Task: estimate the rev-vdW-DF2 on r2SCAN+rVV10 geometries result for one CO2 molecule in amorphous SiO₂ (densified) (single-cell bottleneck, ring: 9 Si + 9 O, centre to nearest atom of unperturbed glass: 1.87 Å, shortest contact: O–O 2.25 Å) (remark: not checked against measurements; the glass is a bond-switching model).
Answer: activation energy for permeation, from the gas phase to the top of the easiest path through the glass 2.66 eV and diffusion activation energy ED (maximum along the most favourable pathway through the glass, measured from the most stable site) 2.25 eV

Task: estimate the PBE0-D3(BJ) on r2SCAN+rVV10 geometries result for one H2O molecule in a-SiC:H with 42 at.% H (modeled as Si₄₀C₄₄H₆₀) (one amorphous cell, at the diffusion path's bottleneck, nearest atom 1.4 Å from its center in the gas-free matrix, minimum penetrant–matrix distance H–H 1.45 Å) (remark: not checked against measurements; the glass is a bond-switching model).
Answer: activation energy for permeation, from the gas phase to the top of the easiest path through the glass 0.37 eV and diffusion activation energy ED (maximum along the most favourable pathway through the glass, measured from the most stable site) 0.75 eV

Q: What does PBE0-D3(BJ) on r2SCAN+rVV10 geometries give for one Kr atom in amorphous Si3N4 (at one cell's bottleneck, in a ring of 5 Si and 5 N atoms, centred 1.68 Å from the nearest atom of the undisturbed glass, closest contact Kr to Si 2.39 Å) (remark: not checked against measurements; a learned potential made the glass; bonds of the glass change; a lower path may be missing)?
A: The activation energy for permeation, from the gas phase to the top of the easiest path through the glass is 8.31 eV and the diffusion activation energy ED (maximum along the most favourable pathway through the glass, measured from the most stable site) is 6.84 eV.

Q: What does r2SCAN+rVV10 give for one H2 molecule in x = 1.75 composition of a-SiOₓ modeled by Si₄₀O₇₀ (one amorphous cell, at its Si10O9 ring bottleneck, nearest atom 2.15 Å from the center in the gas-free matrix, minimum penetrant–matrix distance H–O 2.30 Å) (remark: not checked against measurements; the glass is a bond-switching model)?
A: The activation energy for permeation, from the gas phase to the top of the easiest path through the glass is 0.37 eV, the diffusion activation energy ED (maximum along the most favourable pathway through the glass, measured from the most stable site) is 0.51 eV and the change in the permeation barrier due to zero-point motion is 0.12 eV.